DFT results

At the MACE-MPA-0 (machine-learned potential) level, YMn6Sn3SiGe2 [P-6m2] shows a G_Hill of 71.81 GPa, a Hill Young's modulus EH of 172.8 GPa, a maximum zone-centre phonon frequency ω_max of the modelled cell of 253.5 cm-1, an enthalpy of mixing ΔH_mix from the P6/mmm end members YMn6Sn4Ge2 and YMn6Si4Ge2 of 37.65 meV atom⁻¹, a polycrystalline Poisson's ratio ν (Hill average) of 0.203 and a longitudinal sound speed in the polycrystalline material of 5.078 km/s.